{"compound": "nickel gold silicide Ni₄Au₂Si₇", "space_group": "C2/m, monoclinic", "system": "r²SCAN geometry, b < c < a setting", "method": "LAK + Boltzmann transport with a constant mean free path", "remark": "the same calculation in r2SCAN missed its lab check; so anisotropic that a polycrystal's value can lie far from the mean", "ordinary weak-field Hall coefficient at 295 K (negative if electron-like) (averaged over directions) [×10⁻¹⁰ m³/C]": 8.66}
{"compound": "Sc-Pd-Zn compound ScPdZn", "space_group": "Cmcm, orthorhombic", "system": "r2SCAN-relaxed structure, a < c < b", "method": "HSE06 + Boltzmann transport with a constant relaxation time", "remark": "the same calculation in r2SCAN missed its lab check on Hall coefficients for a constant mean free path; the mean Hall coefficient's sign depends on the scattering that is assumed", "ordinary weak-field Hall coefficient at 295 K (negative if electron-like) (field along a) [×10⁻¹⁰ m³/C]": 0.514, "ordinary weak-field Hall coefficient at 295 K (negative if electron-like) (field along b) [×10⁻¹⁰ m³/C]": -0.427, "ordinary weak-field Hall coefficient at 295 K (negative if electron-like) (field along c) [×10⁻¹⁰ m³/C]": -0.565, "ordinary weak-field Hall coefficient at 295 K (negative if electron-like) (averaged over directions) [×10⁻¹⁰ m³/C]": -0.159}
{"compound": "Ca-Sn compound CaSn₃", "space_group": "Pm-3m, cubic", "method": "PBEsol + Boltzmann transport with electron-phonon scattering", "remark": "the same calculation in r2SCAN missed its lab check on Hall coefficients for a constant mean free path; the lattice has imaginary phonons at 295 K in one or more functionals", "ordinary weak-field Hall coefficient at 295 K (negative if electron-like) [×10⁻¹⁰ m³/C]": 4.58, "phonon-limited Hall mobility at 295 K [cm²/(V s)]": 26}
{"compound": "yttrium copper germanide YCu₂Ge₂", "space_group": "I4/mmm, tetragonal", "system": "r2SCAN-relaxed structure", "method": "PBEsol + Boltzmann transport with a constant mean free path", "remark": "the same calculation in r2SCAN missed its lab check", "ordinary weak-field Hall coefficient at 295 K (negative if electron-like) (field along a) [×10⁻¹⁰ m³/C]": 4.14, "ordinary weak-field Hall coefficient at 295 K (negative if electron-like) (field along c) [×10⁻¹⁰ m³/C]": 2.00, "ordinary weak-field Hall coefficient at 295 K (negative if electron-like) (averaged over directions) [×10⁻¹⁰ m³/C]": 3.43}